Calculated properties

crystal & theory & formation energy per atom [eV per atom] & lab value \\
\hline
hexagonal Pd$_{2}$Si & MS1 & -0.71 & formation enthalpy -240 kJ/mol (298 K) \\